Simulation summary

Within DFT-r2SCAN, GePbTi4 [P-6m2] is found to have a mixing enthalpy with respect to P63/mmc Ti2Ge and P63/mmc Ti2Pb of 57.45 meV atom⁻¹.